First-principles data

Calculations on SnPbSTe [R3m] with GGA-PBE yield a formation energy of -0.39 eV/atom.
Calculations on a sheet of SnS2 (two layers, turned 180°, S over S) with r2SCAN+D3(BJ) yield a calculated smallest direct gap of 2.050 eV.
With LDA, we obtain for Pt2CoFeB4 [Pm] a lattice constant a of 3.817 Å, a lattice constant b of 3.020 Å, a lattice constant c of 6.296 Å, a density of 12.54 g/cm³, a mean distance to the nearest neighbour of 1.945 Å and a β of the conventional cell of 90.13 °.
Calculations on WFe [P4/nmm] (2 + 2 superlattice) with GGA-PBEsol (remark: not the ground state) yield a density of 14.98 g/cm³, a mean distance to the nearest neighbour of 2.531 Å, a lattice constant a of 3.041 Å, a lattice constant c of 5.745 Å, a mean distance from W to its 8 nearest neighbours of 2.632 Å and a mean distance from Fe to its 8 nearest neighbours of 2.542 Å.